Calculated properties

bct elemental silicon (I4/mmm, no. 139) by r²SCAN → elastic constant C44 55.21 GPa